compound & case & theory & remark & XPS chemical shift of Hf 4f7/2 from the substrate component [eV] \\
\hline
OH-terminated m-HfO$_2$(-111) (terminal OH: 2.3 nm⁻², bridging OH: 2.3 nm⁻²) & surface Hf atom (bonded to 6 O, and to O of the adsorbate; 1.9 Å below the adsorbate-free surface's top heavy atom; one of 2 alike) beside intact adsorbed tricarbonyl(2,3-dimethylbutadiene)ruthenium, surface coverage 0.76 nm⁻² & PBEsol ΔSCF on r2SCAN+rVV10 geometries & its lab check passed, but had no case like this; less sure for a transition metal in a compound & 0.15 \\